[r2SCAN meta-GGA] monoclinic HfO2 (space group P21/c), Ba on Hf's site next to Si on Hf's site: metastable transition level above valence band (-1/-2) = 1.22 eV
[r2SCAN meta-GGA] zinc-blende InP (space group F-43m), Be on In's site next to a vacancy of P: metastable transition level above valence band (+2/+1) = 0.43 eV, metastable transition level above valence band (+1/0) = 0.00 eV
[r2SCAN meta-GGA] GaAs, oxygen at the arsenic position (O_As): metastable transition level above valence band (+1/0) = 0.76 eV
[HSE06 hybrid DFT] C-type Sc2O3, hydrogen–vacancy complex (H_i–V_O): metastable transition level above valence band (+3/+2) = 3.27 eV, metastable transition level below conduction band (+3/+2) = 2.43 eV